Computed values

Within DD-RSH-CAM, Re on Cd's site in zinc-blende CdTe (space group F-43m) is found to have a distance between Re and its nearest neighbor Te in the +2 charge state of 2.61 Å, a displacement of Re from the lattice site in charge state +2 of 0.07 Å, a distance between Re and its nearest neighbor Te in the +1 charge state of 2.69 Å, a displacement of Re from the lattice site in charge state +1 of 0.02 Å, a distance between Re and its nearest neighbor Te in the 0 charge state of 2.76 Å and a displacement of Re from the lattice site in charge state 0 of 0.04 Å.